Simulation summary

amorphous In-Ga-Zn-O (In:Ga:Zn = 2:1:3), Ga atom (bonded to 4 O; 3.95 Å from the defect) at an O vacancy holding one H (charge -1; as H on metal; the missing O was bonded to 1 In and 3 Zn; nearest metals Zn at 2.0 Å, Zn at 2.2 Å, In at 2.2 Å, Zn at 2.4 Å and Zn at 3.2 Å); r²SCAN (remark: not checked against measurements; a learned potential made the glass; it may ionize in a larger cell; metals trap two of the electrons, and in HSE06 such forms are almost never as stable as charge +1; without the cell's charged background, about 0.2 eV higher per unit of positive charge; with the core hole its sign may differ); initial-state Ga 1s binding-energy shift (relative to its element's mean in the defect-free film): 0.32 eV; initial-state Ga 1s binding-energy shift (relative to the same atom without the defect): 0.20 eV
amorphous In-Ga oxide (In:Ga = 1:5), O atom (bonded to 1 In and 2 Ga; 3.34 Å from the defect) at interstitial H (charge +1; as a hydroxyl; nearest metals Ga at 2.4 Å, Ga at 2.6 Å, Ga at 2.9 Å, Ga at 2.9 Å and In at 3.1 Å); LAK on r2SCAN geometries (remark: such values missed their lab check; a learned potential made the glass; includes a lasting rearrangement of the glass); quadrupole coupling C_Q of ¹⁷O: -3.84 MHz
amorphous gallium zinc oxide with an atomic Ga:Zn ratio of 1:2, O atom (neighbours Ga at 1.87 Å (which has 4 O), Ga at 1.91 Å (4 O), Ga at 2.01 Å (5 O), Zn at 2.37 Å (4 O); 2.94 Å from the defect) at an O vacancy (charge 0; the missing O was bonded to 1 Ga and 2 Zn; nearest metals Ga at 1.5 Å, Zn at 1.5 Å, Zn at 1.9 Å, Ga at 3.0 Å and Zn at 3.3 Å); HSE06 ΔSCF on r2SCAN geometries (remark: not checked against measurements; a learned potential made the glass); core-level O 1s binding-energy shift (relative to its element's mean in the defect-free film): 0.67 eV
N diffusion along the coincidence interface of Ir(111) with two sheets of graphene, 13:16 surface unit cell match, twist angle 13.9°, graphene strain -0.5% and -0.5%; r2SCAN+rVV10 (remark: the same calculation in r2SCAN missed its lab check; an idealized interface); activation energy including any defect formation (along [-101]): 0.96 eV; activation energy including any defect formation (along [1-21]): 0.96 eV; activation energy in the easiest direction minus the bulk's: -1.32 eV; activation energy in the easiest direction minus the bulk's, plus the segregation energy: -4.35 eV
the reaction SiHCl2* → SiHCl* + Cl* on Si/Ti-terminated C54-TiSi2(131) (axes a < b < c); harmonic transition-state theory on rev-vdW-DF2 (remark: this method missed its lab check on barriers; no saddle, as the path falls straight to the products); log10 of the forward rate constant in s⁻¹ (200 °C): 12.9; log10 of the forward rate constant in s⁻¹ (300 °C): 12.7; log10 of the forward rate constant in s⁻¹ (400 °C): 12.6; log10 of the backward rate constant in s⁻¹ (300 °C, per site at unit coverages): 4.6
a free-standing (010) film of 6 cation layers cut from polar orthorhombic (Pca21) Hf0.5Zr0.5O2, polar axis c, Hf and Zr in alternate planes, 2×1 cell, bare, doped with 2 N for O and 1 O vacancy per 53 Å² cell, dopants in the outermost cation layer; PBEsol on r2SCAN+rVV10 geometries (remark: not checked against measurements); solution energy (taking up NH3 and giving off H2O): 2.392 eV per N; change on doping in the vacuum-level step (face near the dopants minus far face): -0.60 eV
α-cristobalite SiO2(101) surface with 4.9 single silanol groups per nm², band of the bend of OH bonded to Zn (one mode per cell) at the reacting site before the step Zn-O-H* + Hf(NMe2)4 → Zn-O-Hf(NMe2)3* + HNMe2 (earlier: ZnMe2 binds at O-H and loses Me as CH4, then H2O replaces the grafted group's Me with OH, releasing CH4), slab model with a cell area of 1.6 nm²; PBEsol (remark: not checked against measurements; rough, from few k-points); infrared intensity (per cell, summed over both in-plane directions): 50 km/mol
single Ru adatom on bare rutile TiO2(110); transition-state theory on HSE06//r2SCAN+rVV10 with r2SCAN+rVV10's prefactor (remark: the same calculation in r2SCAN+rVV10 missed its lab check on barriers; the adatom is metastable, as it's lower once it enters or rearranges the surface; assumes that the spin changes freely along the path; depends on the slab's thickness); rate per path of hopping in the easiest direction (25 °C): 8e+09 s⁻¹; rate per path of hopping in the easiest direction (100 °C): 3e+10 s⁻¹; rate per path of hopping in the easiest direction (250 °C): 1.3e+11 s⁻¹
freestanding (010)-oriented ZrO2 thin film 6 cation layers thick, cut from the ferroelectric orthorhombic Pca2_1 phase, P ∥ c, 2 HF(ads) per face, 27 Å² cell; r2SCAN on r2SCAN+rVV10 geometries (remark: not checked against measurements; the bare film is only metastable); energy change from the bare film (per HF taken up, negative if favorable): -2.340 eV
bilayer of GaSe-type GaInTe2 (Te-Ga-In-Te from the bottom) in AbbA CbbC stacking, stacking listed bottom to top, anions in uppercase; rev-vdW-DF2 (remark: not checked against measurements; sensitive to the choice of valence shells); energy relative to AbbA BaaB stacking: -7.81 meV per unit cell; interlayer spacing between the facing atomic planes: 3.240 Å
GeS2 glass, reaction Ge-S + H2S → Ge-SH + H-S of one molecule with one Ge-S bond, before reaction, molecule next to a 2.26 Å scissile bond chosen as representative, where the attacked germanium has 4 S ligands and the leaving sulfur binds 2 Ge at 82° to the bond; r2SCAN+rVV10 (remark: a learned potential made the glass); distance from the attacked Ge to the leaving S: 2.27 Å; distance from the attacked Ge to the molecule's S: 3.99 Å; distance from the molecule's S to the transferred H: 1.34 Å; distance from the leaving S to the transferred H: 4.07 Å
wurtzite aluminum nitride, complex of a calcium atom occupying an aluminum lattice site and a calcium atom occupying an aluminum lattice site, charge 0, spin 1, about C1 symmetry, nucleus: Al with 4 N at 1.84 to 1.89 Å, 1.84 Å from the atom with the most spin, mean of 2 alike; r2SCAN on HSE06 geometries; quadrupole coupling eQVzz/h of ²⁷Al: 3.99 MHz; net spin on the atom (in its Voronoi cell): -0.004 electrons